DFT results

With r2SCAN meta-GGA, we obtain for PaMn3Ni2 (Amm2) a calculated VBM–CBM gap of 0.00 eV.
With r2SCAN+rVV10, we obtain for Y2Te2S (No. 70) a calculated VBM–CBM gap of 0.99 eV.
With r2SCAN+rVV10, we obtain for RhNbF8 (P21/c) a calculated VBM–CBM gap of 1.72 eV.
Calculations on LaTh3Cr8Si8 (P4/mmm) with r2SCAN meta-GGA yield a calculated VBM–CBM gap of 0.00 eV.
Calculations on Zr(CO3)2 (No. 38) with r2SCAN+rVV10 yield a calculated VBM–CBM gap of 3.71 eV.
Calculations on CaSeO4 (No. 13) with DD-r2SCANH with spin-orbit coupling yield a calculated VBM–CBM gap of 4.50 eV.
Calculations on wurtzite InSb (P63mc) with HSE06 hybrid DFT yield a calculated VBM–CBM gap of 0.37 eV. In experiments on InSb (zincblende, F-43m), the band gap is 0.18 eV (298 K).
With r2SCAN meta-GGA, we obtain for Ta8MnB18 (No. 166) a calculated VBM–CBM gap of 0.00 eV.
Calculations on In2VAsSe6 (No. 13) with r2SCAN+rVV10 yield a calculated VBM–CBM gap of 0.00 eV.
With HSE06 hybrid DFT, we obtain for GeS2 (No. 227) a calculated VBM–CBM gap of 1.12 eV. Measurements on GeS2 (amorphous) find an optical gap of 3.15 eV.
Calculations on La3InO6 (No. 206) with HSE06 hybrid DFT yield a calculated VBM–CBM gap of 3.07 eV.
Calculations on Bi2GeSe5 (P21/c) with r2SCAN+rVV10 yield a calculated VBM–CBM gap of 0.94 eV.